DFT results

We ran DFT (r2SCAN) on CaY2CBi (P4/mmm) and found that its average interband ε₂ between 800 and 2500 nm is 12.
We ran DFT (r2SCAN) on Fe13Ga3 (Amm2) and found that its V/N is 12 Å3/atom.